amorphous SiO2 with 4.1 OH/nm², reaction O-H* + Ru(tmm)(CO)3 → O-Ru(CO)3(tmm·H)* (Ru(tmm)(CO)3 = tricarbonyl(trimethylenemethane)ruthenium) at a full inhibitor layer of CF3COOH (bound by CF3COOH + OH* → C2O2F3* + H2O; 3.4 per nm²), less one molecule per cell,, 1.45 nm² surface unit cell by r2SCAN+rVV10 (remark: not checked against measurements; one patch of a glass that a learned potential made; the slab has a lower form) → adsorbed-product state energy with respect to the isolated reactants -0.27 eV
Cu_i in amorphous La2O3, charge: +1, configurational average over supercells by DFT (r2SCAN) (remark: a learned potential made the glass) → atoms-in-molecules charge of Cu at the migration TS 0.61 e, net spin moment at the migration saddle point 0 μ_B, minimum Cu–neighbour separation at the saddle point of the migration path 1.92 Å, distortion energy of the amorphous matrix at the saddle point for migration 0.88 eV
rutile TiO2 in P42/mnm, interstitial H next to interstitial H, charge +2, C1 symmetry, local vibrational mode: the 2nd highest of 4, mainly a stretch of O-H by RPBE at r2SCAN's lattice (remark: the perfect host has unstable modes in r2SCAN) → harmonic frequency 3399 1/cm
wz-CoO(0001) with 5.7 bridging OH nm⁻², as a model of the native oxide on cobalt, pyridine adsorbed, 1.40 nm² surface unit cell by r2SCAN+rVV10 (remark: not checked against measurements; includes a rearrangement of the surface) → energy of molecular adsorption, with negative values meaning bound -1.23 eV
TiRh3 in Pm-3m, (111) top surface, current along [10-1], single crystal with fully diffuse surfaces by r2SCAN + a Boltzmann size-effect model (remark: not checked against measurements; its bulk resistivity comes from a calculation that missed its lab check) → 295 K resistivity of a 5 nm-thick film 19.7 uOhm cm, 295 K resistivity of a 10 nm-thick film 15.8 uOhm cm, 295 K resistivity of a 20 nm-thick film 13.8 uOhm cm
one oxygen atom incorporated on the molybdenum sublattice of Mo3Si at 2.4 Å below the silicon-terminated (110) face, O shifts off the site during geometry optimization by RPBE on rescaled rev-vdW-DF2 geometries (remark: the same calculation in rev-vdW-DF2 missed its lab check on pure metals) → incorporation energy of O in place of Mo (vs. gaseous H2O less H2 for O, crystalline Mo for the removed atom) 2.98 eV, energy of the impurity at this site relative to the same kind of site 4.1 Å deep (negative means more stable here) -0.21 eV
niobium phosphide in I41md, unsupported nanowire of diameter 0.61 nm with its axis along [100], made, Nb3P3 per period, 6 atoms in total by PBEsol on rescaled r2SCAN geometries (remark: not checked against measurements) → per-atom excess energy E_exc vs. bulk (0 K) 1.301 eV/atom, energy relative to bulk, normalised to the nominal surface area (T = 0 K) 2.00 J/m²
CF2 adsorbed on hydroxylated monoclinic HfO2(-111), with 2.3 terminal OH, 2.3 bridging OH and 2.3 H2O per nm², coverage 0.76 per nm², intact by rev-vdW-DF2//r2SCAN+rVV10 (remark: not checked against measurements; at best metastable, as a reacted form is lower in r2SCAN+rVV10; a bond of the surface opens) → adsorbate binding energy E_b (more negative = stronger binding) -1.32 eV